isolated slab of 6 cation layers cleaved from bulk Fm-3m fluorite CeO2 parallel to (100), with 1 HCl taken up on each face per 29 Å² cell
functional: HSE06 on r2SCAN+rVV10 geometries
remark: not checked against measurements
surface energy (mean of both faces, relative to the crystal and free HCl at 0 K): 0.52 J/m²
film energy relative to the bulk cubic (fluorite, Fm-3m) phase and free HCl molecules at 0 K: 160.1 meV per cation
reaction energy per HCl taken up by the bare film (negative if exothermic): -1.856 eV

a single Sn adatom on monolayer 1T-HfS2
functional: HSE06+D3(BJ)//r2SCAN+rVV10
remark: the same calculation in r2SCAN+rVV10 missed its lab check on metal adatoms; the program warned about an electronic state; may depend on the cell and k-mesh
adatom binding energy relative to the free atom (negative = bound): -1.929 eV

decomposition of surface-bound N2O to surface-bound NO and N on Ir(111) with 7.8 coadsorbed CO per nm², 1.03 nm² cell
functional: rev-vdW-DF2
remark: the barrier may be too high, as the path starts above the reactants' lowest state; the layer rearranges into a higher form than its reference, and a lower one may exist
r‡(N–N), breaking bond: 2.27 Å
magnitude of the imaginary frequency at the transition state in the rigid-slab approximation: 107 1/cm
Q_ads^TS (Bader, net): -0.74 e
ZPE difference between transition state and initial state: -0.04 eV

wurtzite AlN (space group P6_3mc, hexagonal), (Ca_Al–Zn_Al) defect complex, charge 0, spin 1, about C1 symmetry, nucleus: Al with 4 N at 1.86 to 1.89 Å, 3.99 Å from the atom with the most spin
functional: r2SCAN on HSE06 geometries
remark: the isotropic part lacks core polarization
a_iso(²⁷Al): -12.9 MHz
²⁷Al anisotropic hyperfine constant b (A∥ = a + 2b): 0.24 MHz

Ta2AlC (space group P63/mmc), Cl migration by the interstitial mechanism, at the highest saddle for diffusion in three dimensions, Cl next to 3 Ta, host C displaced off the lattice sites
functional: r2SCAN
minimum Cl-Ta distance: 2.21 Å
off-center displacement of Cl from the vacancy at the nearest ideal C site: 1.18 Å
Cl jump distance: 2.45 Å

Ru(CH3C(O)CHC(CH2)O) bound to the mixed Al–Ru termination of RuAl(110)
functional: rev-vdW-DF2
remark: this method missed its lab check
formation energy (reference phases: Ru(s), CH4(g), H2O(g), H2(g)): 5.09 eV

ZrHfO4 (space group Pc, monoclinic), (F_O–Ta_Hf) defect complex, polar orthorhombic phase, Hf and Zr in alternate (001) planes, charge -2, on the O site with 2 Hf at 2.13 to 2.25 Å and 2 Zr at 2.13 to 2.26 Å
functional: r2SCAN
remark: such values missed their lab check
initial-state O 1s core-level binding energy shift relative to the pristine crystal for an atom 3.2 Å from the defect center (higher value of 2 inequivalent site types at that distance): -0.22 eV
initial-state chemical shift of the oxygen 1s binding energy for one atom 3.3 Å from the centre of the defect, referenced to the perfect lattice: -0.02 eV
initial-state chemical shift of the oxygen 1s binding energy for one atom 3.5 Å from the centre of the defect, referenced to the perfect lattice: -0.18 eV
initial-state chemical shift of the oxygen 1s binding energy for one atom 3.7 Å from the centre of the defect, referenced to the perfect lattice: -0.27 eV
initial-state chemical shift of the oxygen 1s binding energy for one atom 4.0 Å from the centre of the defect, referenced to the perfect lattice: 0.07 eV
initial-state chemical shift of the oxygen 1s binding energy for one atom 4.4 Å from the centre of the defect, referenced to the perfect lattice: -0.38 eV

ZB GaAs, Mo_i diffusion, path: the lowest for long-range travel, charge +2
functional: r2SCAN
remark: a change of spin could lower the barrier
migration energy ΔEm: 1.44 eV

Si at the coincidence interface of Ir(111) with N-terminated WC-type TaN(0001), most stable interstitial site that displaces no host atom, one solute atom per 1.02 nm², matched at 16:13 surface cells, rotated by 13.9°, TaN strained by 2.7% and 2.7%
functional: r2SCAN
remark: not checked against measurements; an idealized interface, with no sites tried inside the TaN
solute binding energy relative to a substitutional site in bulk Ir, negative if bound: -0.94 eV

monoclinic HfO2, (N_O–Ti_Hf) defect complex, charge -1, on the O site with 4 Hf at 2.14 to 2.25 Å
functional: r2SCAN
remark: such values missed their lab check, which had only other elements; the frozen core may make Hf's shifts 10 to 20% too large
initial-state chemical shift of the hafnium 4f binding energy for one atom 2.6 Å from the centre of the defect, referenced to the perfect lattice: -0.46 eV
initial-state chemical shift of the hafnium 4f binding energy for one atom 2.7 Å from the centre of the defect, referenced to the perfect lattice: -0.45 eV
initial-state chemical shift of the hafnium 4f binding energy for one atom 3.0 Å from the centre of the defect, referenced to the perfect lattice: -0.28 eV

Si2CN4 (space group Aea2), Co on Si's site
functional: r2SCAN with HSE06 band edges
remark: this method missed its lab check on levels
ZPL position for hole capture by a center of charge -2: 3.22 eV
reorganisation energy λ for hole capture by a centre of charge -2: 0.55 eV
⟨ħω⟩ (h⁺ capture, initial q = -2): 119 meV
lower bound to the Huang-Rhys S factor for hole capture at a centre in charge state -2: 4.6
classical barrier height Eb for nonradiative h⁺ capture at q = -2: 3.28 eV
FWHM at 300 K of the luminescence from hole capture by a centre of charge -2: 0.61 eV

one In atom on free-standing 1H-MoS2 single layer with one column of S (upper and lower) substituted by O
functional: RPBE on r2SCAN+rVV10 geometries
remark: not checked against measurements
ΔE‡ for passage through the sheet, relative to the landing site: 7.08 eV

single W adatom on one pseudomorphic layer of Au grown on Ru(0001)
functional: RPBE
remark: not checked against measurements; the adatom is metastable, as it's lower once it enters or rearranges the surface; functionals disagree on its spin; the added element's arrangement is assumed
exchange-mechanism migration barrier of the adatom at the surface: 0.161 eV

Mg substituting for Cu at the Σ5 (310)[001] symmetric tilt grain boundary in θ-CuAl2, 1.1 solute atoms per nm²
functional: r2SCAN
remark: may include another fault beside the boundary
minimum Mg-Cu distance: 2.42 Å
minimum Mg-Al distance: 2.72 Å
Q_Bader of solute Mg: 1.53 e
change in grain boundary normal expansion with respect to the clean boundary: 0.08 Å

diamond-cubic Ge, (N_Ge–O_i) defect complex, at the measured lattice, charge 0, spin 1/2, about C1 symmetry, nucleus: Ge with 4 Ge at 2.45 Å, 4.01 Å from the atom with the most spin
functional: HSE06
remark: the isotropic part lacks core polarization
isotropic hyperfine coupling A_iso of the ⁷³Ge nucleus: -17.2 MHz
⁷³Ge dipolar hyperfine constant T (A∥ = a_iso + 2T): -1.94 MHz

NH2/NH-terminated β-Si3N4(0001) (6.0 NH2 nm⁻², 6.0 NH nm⁻²), band of the bend of CH bonded to two C and Ru (the 6th highest in wavenumber of 7 such; 2 modes per cell) at the reacting site after the step Ru(chd)(CO)3 → Ru(chd)(CO)2* + CO (chd = 1,3-cyclohexadiene), 1.5 nm² cell
functional: rev-vdW-DF2
remark: not checked against measurements; the product may have lower forms
integrated IR absorption intensity per cell, polarised along the surface normal: 1.5 km/mol